DFT results

Within r²SCAN with half a core hole, an O atom (of a hydroxyl; neighbours Ga at 1.86 Å (which has 4 O), Zn at 2.02 Å (4 O); H at 0.986 Å; 0.99 Å from the defect) at interstitial H (charge +1; as a hydroxyl; nearest metals Ga at 2.3 Å, Ga at 2.3 Å, Zn at 2.4 Å, Ga at 2.7 Å and Zn at 3.0 Å) in amorphous gallium zinc oxide with an atomic Ga:Zn ratio of 1:1 (1 eV broadening, energy scale calibrated to ZnO's measured peak) (remark: not checked against measurements; a learned potential made the glass; includes a lasting rearrangement of the glass) is found to have a peak cross-section of the O K-edge absorption (1st of 2 peaks) of 0.87 Mb and a peak cross-section of the O K-edge absorption (2nd of 2 peaks) of 1.53 Mb.